crystal & space group & method & remark & result \\
\hline
Ni₁₅VSi₈O₃₂ & Cm, #8 & r²SCAN+U & - & largest atomic moment 2.20 μB; magnetisation 0.31 T; lead of parallel spins over the best other order -12 meV per magnetic atom \\
VW₂O₆ (vanadium tungsten oxide) & P4₂/mnm, #136 & r2SCAN meta-GGA & - & largest atomic moment 1.51 μB; magnetisation 0.00 T; size of the spin polarisation at Fermi level 0.00 %; lead of parallel spins over the best other order -32 meV per magnetic atom \\
Zn₁₁Fe₄PtI₃₂ (zinc iron platinum iodide) & P1, #1 & r²SCAN+rVV10 & - & largest atomic moment 3.43 μB; magnetisation 0.00 T; lead of parallel spins over the best other order -30 meV per magnetic atom \\
Fe₃RuPd₁₂ intermetallic & P4/mmm, #123 & r2SCAN meta-GGA & - & largest atomic moment 3.59 μB; magnetisation 0.85 T; size of the spin polarisation at Fermi level 49 %; lead of parallel spins over the best other order 47 meV per magnetic atom \\
ThPaO₄ (thorium protactinium oxide) & Fd3̄m, #227 & r2SCAN meta-GGA & - & largest atomic moment 0.74 μB; magnetisation 0.14 T; lead of parallel spins over the best other order 8 meV per magnetic atom \\
CeNb₃O₉ (cerium niobium oxide) & Pmma, #51 & r2SCAN meta-GGA & - & largest atomic moment 0.82 μB; magnetisation 0.00 T; lead of parallel spins over the best other order -6 meV per magnetic atom \\
cobalt diarsenide & Fm3̄m, #225 & r2SCAN meta-GGA & - & largest atomic moment 0.41 μB; magnetisation 0.08 T; size of the spin polarisation at Fermi level 5 %; lead of parallel spins over the best other order 6.5 meV per magnetic atom \\
NaGdZn₆Ni₈(CN)₃₂ & I4̄, #82 & r2SCAN meta-GGA & the magnetic order is undecided & largest atomic moment 6.86 μB; magnetisation 0.05 T; lead of parallel spins over the best other order 0.0 meV per magnetic atom \\
RbTiO₂ (rubidium titanium oxide) & R3̄m, #166 & r2SCAN meta-GGA & the magnetic order is undecided & largest atomic moment 0.61 μB; magnetisation 0.00 T \\
K₃BaTa₂W₂O₁₂ & Pn3̄m, #224 & r2SCAN meta-GGA & - & largest atomic moment 0.06 μB; magnetisation 0.02 T; size of the spin polarisation at Fermi level 5 % \\
Mn₃Ni₅ intermetallic & Cmmm, #65 & r2SCAN meta-GGA & - & largest atomic moment 3.59 μB; magnetisation 0.75 T; size of the spin polarisation at Fermi level 52 %; lead of parallel spins over the best other order -23 meV per magnetic atom \\
ScVO₃ (scandium vanadium oxide) & Ibca, #73 & r2SCAN meta-GGA & the magnetic order is undecided & largest atomic moment 1.55 μB; magnetisation 0.42 T; lead of parallel spins over the best other order -2 meV per magnetic atom \\
Pb₂NiF₆ (lead nickel fluoride) & P4₂/ncm, #138 & r²SCAN+U & - & largest atomic moment 1.73 μB; magnetisation 0.00 T; lead of parallel spins over the best other order -42 meV per magnetic atom \\
NaLiLa6Co4Zn2B4 & P4mm & r²SCAN+rVV10 & - & largest atomic moment 0.10 μB; magnetisation 0.03 T; size of the spin polarisation at Fermi level 1 % \\
Ni₇Cu₄Al intermetallic & Pmmm, #47 & r2SCAN meta-GGA & the magnetic order is undecided & largest atomic moment 0.44 μB; magnetisation 0.21 T; size of the spin polarisation at Fermi level 46 %; lead of parallel spins over the best other order 2 meV per magnetic atom \\
CaFe₂Si₂ (calcium iron silicide) & I4/mmm, #139 & r2SCAN meta-GGA & - & largest atomic moment 2.35 μB; magnetisation 0.00 T; size of the spin polarisation at Fermi level 0.00 %; lead of parallel spins over the best other order -7 meV per magnetic atom \\
Gd₄IrTe₃ (gadolinium iridium telluride) & R3̄m, #166 & r²SCAN+rVV10 & - & largest atomic moment 7.13 μB; magnetisation 0.00 T; size of the spin polarisation at Fermi level 0.00 %; lead of parallel spins over the best other order -20 meV per magnetic atom \\
Ca₄Mg₂OsO₄ (calcium magnesium osmium oxide) & I4/mmm, #139 & r²SCAN+rVV10 & the magnetic order is undecided & largest atomic moment 0.47 μB; magnetisation 0.02 T; size of the spin polarisation at Fermi level 12 %; lead of parallel spins over the best other order 0.0 meV per magnetic atom \\
U2Ni9Al & Immm & GGA-PBEsol & the magnetic order is undecided & largest atomic moment 0.96 μB; magnetisation 0.00 T; size of the spin polarisation at Fermi level 0.00 %; lead of parallel spins over the best other order -2 meV per magnetic atom \\
Ba₁₆Y₇CuMo₈O₄₈ & I4mm, #107 & r²SCAN+U & the magnetic order is undecided & largest atomic moment 0.51 μB; magnetisation 0.00 T; lead of parallel spins over the best other order 0.0 meV per magnetic atom \\
CoRh₃ intermetallic & Pm3̄m, #221 & r2SCAN meta-GGA & - & largest atomic moment 2.30 μB; magnetisation 0.83 T; size of the spin polarisation at Fermi level 40 %; lead of parallel spins over the best other order 81 meV per magnetic atom \\
Y₂HgMn₄Te₄O₂₄ & P2₁/m, #11 & r²SCAN+U & - & largest atomic moment 2.55 μB; magnetisation 0.00 T; lead of parallel spins over the best other order -2 meV per magnetic atom \\
HfTaMoO6 & P42nm & r²SCAN+U+rVV10 & - & largest atomic moment 1.74 μB; magnetisation 0.00 T; lead of parallel spins over the best other order -6 meV per magnetic atom \\
TaFeCo₂ intermetallic & P4/mmm, #123 & r2SCAN meta-GGA & - & largest atomic moment 3.15 μB; magnetisation 1.47 T; size of the spin polarisation at Fermi level 23 %; lead of parallel spins over the best other order 10 meV per magnetic atom \\